Simulation summary

Within DFT-PBE, diamond cubic Si in Fd-3m is found to have a shear modulus (Hill average) of 62.31 GPa, a Young's modulus (Hill average) of 151.5 GPa, an elastic constant C11 of 152.8 GPa, an elastic constant C12 of 56.75 GPa, an elastic constant C44 of 74.14 GPa and a Poisson's ratio (Hill average) of 0.216. Measurements on it find a shear modulus of 63.7 GPa (300 K, sqrt(C44(C11-C12)/2) from single-crystal constants), a Young's modulus of 169 GPa (along cantilever length), a C11 of 167 GPa, a C12 of 63.9 GPa (diamond, single crystal, pure), a C44 of 79 GPa (298 K) and a Poisson's ratio of 0.22 (diamond, single crystal). Within EAM (force field), PtNiCuAl2 in P3m1, no. 156 is found to have a shear modulus (Hill average) of 35.44 GPa, a Young's modulus (Hill average) of 95.89 GPa, an elastic constant C11 of 160.6 GPa, an elastic constant C12 of 101.1 GPa, an elastic constant C13 of 77.12 GPa and an elastic constant C33 of 151.4 GPa. Within DFT (LDA), the ordered Cs0.2K0.8 (010) surface in C2/m, no. 12 (11.0 Å film) is found to have a mean distance to the nearest neighbour of 4.376 Å, a distance between the film's outermost nuclei of 7.882 Å and a shortest distance between two atoms of 4.290 Å. A nitrogen-on-oxygen substitution (site 2 of 6) in Mg3CdZn2O6 in P3m1, no. 156 (16.7% N) was studied in DFT-PBEsol (remark: doubtful), where its net spin moment of the cell equals 0.300 μB and its largest spin moment on one atom equals 0.200 μB. the FeMoSi2 (100) surface in P21, no. 4 (9.3 Å film) was studied in DFT-PBEsol, where its mean distance to the nearest neighbour equals 2.343 Å, its distance between the film's outermost nuclei equals 8.142 Å and its shortest distance between two atoms equals 2.253 Å. Within DFT-PBE, the (11-20) surface of TiCrSb2 in P-3m1 (6.1 Å film) is found to have a density of states within about 0.2 eV of the Fermi level of 0.611 states/eV per atom, a spin polarisation near the Fermi level of 12.28 % and a largest spin moment on one atom of 3.797 μB. Within RPBE, the GaAlNP (11-20) surface in P3m1, no. 156 (5.3 Å film) is found to have a calculated smallest direct gap of 1.276 eV. A tungsten-on-vanadium substitution in TaVO5 in Pnma, no. 62 (1 in 4) was studied in DFT-HSE06 (remark: doubtful), where its net spin moment of the cell equals 0.000 μB and its largest spin moment on one atom equals 0.194 μB. A lead-on-aluminum substitution in AgCuNiAl in F-43m, no. 216 (1 in 8) was studied in DFT-PBE, where its density of states within about 0.4 eV of the Fermi level equals 0.414 states/eV per atom. Within HSE06+D3(BJ)-ATM, the ordered Sn0.5Si0.5O2 (100) surface in P-421m, no. 113 (4.5 Å film) is found to have an electron affinity of 4.88 eV. Within RPBE, a neutral selenium-on-arsenic antisite defect in a sheet of arsenic triselenide (30-atom cell) (remark: doubtful) is found to have an ionization energy of 4.55 eV. the HfSnO4 (100) surface in Cmmm, no. 65 (13.5 Å film) was studied in DFT-r2SCAN, where its electron affinity equals 5.76 eV. Within DFT-PBEsol, the molybdenum mononitride (11-20) surface in P63/mmc, no. 194 (7.2 Å film) is found to have a work function of 4.04 eV. When MoN (phase not stated) is measured, the work function is 5.33 eV (capacitor top electrode material). The (11-20) surface of In2Al3Sb5 in R3m (6.7 Å film) was studied in DFT-PBEsol (remark: doubtful: the gap is so narrow that the bands may be crossed or inverted), where its calculated smallest direct gap equals 0.267 eV. the iridium (001) surface (5.8 Å film) was studied in PBE+rVV10L, where its density of states within about 0.2 eV of the Fermi level equals 1.185 states/eV per atom. the PdTeSe (11-20) surface in P3m1, no. 156 (5.8 Å film) was studied in DFT-PBEsol, where its mean distance to the nearest neighbour equals 2.514 Å, its distance between the film's outermost nuclei equals 3.690 Å and its shortest distance between two atoms equals 2.436 Å. Within MACE-MPA-0 (machine-learned potential), the YCo2Ge2 (100) surface in I4/mmm, no. 139 (5.9 Å film) is found to have a surface energy of 1.70 J/m2. RuCoAl2 in P4/mmm, no. 123 was studied in PET-OMat-S (machine-learned potential), where its formation energy equals -0.61 eV/atom. Within PET-OMat-S (machine-learned potential), a neutral silicon vacancy defect (next to 1 Mo, 5 Si and 4 W) in W2MoSi6 in Fmmm, no. 69 (27-atom cell, from the pure elements) is found to have a formation energy of 2.29 eV. the TiGeSi (110) surface in F222, no. 22 (8.5 Å film) was studied in RPBE, where its work function equals 3.88 eV. The (11-20) surface of InGaAs2 in P3m1 (6.2 Å film) was studied in DFT-HSE06, where its electron affinity equals 4.14 eV. Within DFT (LDA), a nanosheet of Cd2AsPSe6 in R3, no. 146 (2 layers) (remark: doubtful) is found to have an ionization energy of 6.05 eV. Si substituting for Al (site 4 of 5) in WMoAl10 in P312 (1 in 40) was studied in DFT-PBEsol, where its density of states within about 0.4 eV of the Fermi level equals 0.204 states/eV per atom. Within DFT (LDA), the (010) surface of FeNiB2 in Amm2 (5.6 Å film) is found to have a surface energy of 3.53 J/m2. A neutral germanium vacancy defect (site 10 of 10) in ordered Ge0.625Si0.375 in P1, no. 1 (32-atom cell, Si-rich) was studied in DFT-PBE, where its formation energy equals 2.21 eV. Within DFT-PBE, a neutral Si vacancy (next to 4 Ni) in CoNi3Si8 in Cmmm (24-atom cell) is found to have a density of states within about 0.4 eV of the Fermi level of 0.276 states/eV per atom. Within DFT-PBEsol, Cd substituting for Sb in LaPtSb in F-43m (1 in 8) is found to have a lattice constant a of 6.771 Å, a mean distance from the doped site to its 4 nearest neighbours of 3.013 Å and a change in volume per atom of 0.291 %. Within DFT-r2SCAN, a mercury-on-gallium substitution (site 1 of 4) in ordered In0.25Ga0.5Al0.25As in R3m, no. 160 (1 in 12) is found to have a lattice constant a of 4.093 Å, a lattice constant c of 80.63 Å, a mean distance from the doped site to its 4 nearest neighbours of 2.618 Å and a change in volume per atom of 0.748 %. Within r2SCAN+D3(BJ), the CuPt-ordered InAs0.5Sb0.5 (11-20) surface (8.9 Å film) is found to have an electron affinity of 3.95 eV. Ta8Co3Ni in P422 was studied in PET-OMat-S (machine-learned potential), where its shear modulus (Hill average) equals 68.28 GPa, its Young's modulus (Hill average) equals 184.8 GPa, its highest zone-centre vibration of the computed cell equals 316.9 cm⁻¹, its energy of mixing from Ta2Co and Ta2Ni in the I4/mcm structure equals -0.545 meV/atom, its Poisson's ratio (Hill average) equals 0.353 and its longitudinal speed of sound in a polycrystal equals 4.485 km/s. Within WC, the (001) surface of CrB in Cmcm (8.7 Å film) is found to have a net magnetic moment of 0.19 μB/atom. the SrAg2As2 (100) surface in P4/nmm, no. 129 (4.4 Å film) was studied in revPBE+D3(BJ), where its surface energy equals 1.15 J/m2.